NiTa2Se6, bromine on the selenium site (site 2 of 3) in a sheet, 1 in 18 by r²SCAN+SOC → electronic density of states near the Fermi level (within about 0.4 eV) 0.201 states/eV per atom
Hf6Ir5Rh (space group P-1), neutral Ir-on-Hf antisite (site 1 of 3), 24-atom cell by AM05 → electronic density of states near the Fermi level (within about 0.4 eV) 0.521 states/eV per atom
MgLaAg (space group P-62m), Pd substituting for Ag (6-fold site), 1 in 9 by PBEsol → electronic density of states near the Fermi level (within about 0.4 eV) 0.966 states/eV per atom
NbW3Mo8 (space group Cmmm), vanadium on the molybdenum site (next to 6 Mo and 2 Nb), 12.5% V by LDA → electronic density of states near the Fermi level (within about 0.4 eV) 0.540 states/eV per atom
Mg2Co2Ge (space group C2/m), silicon on the germanium site, 1 in 6 by PBEsol → electronic density of states near the Fermi level (within about 0.4 eV) 0.635 states/eV per atom
Ti3Se4 (space group P6_3/m), chlorine on the selenium site (4-fold site), 1 in 16 by HSE06 → electronic density of states near the Fermi level (within about 0.4 eV) 0.376 states/eV per atom
orthorhombic ruthenium diboride, silicon on the ruthenium site, 6.25% Si by HSE06 → electronic density of states near the Fermi level (within about 0.4 eV) 0.162 states/eV per atom
ZrNb5N6 (space group P-6m2), oxygen on the nitrogen site (site 1 of 3), 1 in 24 by HSE06 → electronic density of states near the Fermi level (within about 0.4 eV) 0.186 states/eV per atom
TiNiZnIn (space group F-43m), neutral Ti-on-Ni antisite, 32-atom cell by GAM → electronic density of states near the Fermi level (within about 0.4 eV) 0.605 states/eV per atom
PdSn4 (space group C2/m), lead on the tin site (site 3 of 3), 1 in 24 by HSE06 → electronic density of states near the Fermi level (within about 0.4 eV) 0.397 states/eV per atom
HfWN2 (space group P-6) by LAK → electronic density of states near the Fermi level (within about 0.4 eV) 0.145 states/eV per atom
CaLa2Cu2O6 (space group I4/mmm) by r2SCAN → electronic density of states near the Fermi level (within about 0.4 eV) 0.147 states/eV per atom